Simulation summary

Q: What does PBE+D3(BJ) give for rutile SnO2 (+1% biaxial strain in the (001) plane)?
A: The lowest optical phonon frequency at Γ (imaginary shown as negative) is 82.78 1/cm.

Task: estimate the SevenNet-0 (machine-learned potential) result for CsCl-type AuZn (-2.4% biaxial strain in the (001) plane).
Answer: lowest optical phonon frequency at Γ (imaginary shown as negative) 95.97 1/cm

Task: estimate the MEAM (force field) result for Ni3 Pd1 (Fm-3m) (at 2 GPa).
Answer: lowest optical phonon frequency at Γ (imaginary shown as negative) 218.6 1/cm

Q: What does PET-MAD-S 1.6 (machine-learned potential) give for F3 In1 (R-3c) (at 5 GPa)?
A: The lowest optical phonon frequency at Γ (imaginary shown as negative) is 85.27 1/cm.